Computed values

the gas-phase dissociation GeMe(OMe) → GeMe + OCH3 by PBE0-D3(BJ)//ωB97X-D3(BJ) (remark: not checked against measurements) → D_0 3.68 eV
the gas-phase dissociative ionization e⁻ + SbBr2(NH2) → SbBr2⁺ + NH2 + 2 e⁻ by r²SCAN-D4//ωB97X-D3(BJ) (remark: not checked against measurements) → thermodynamic threshold energy at 0 K 10.72 eV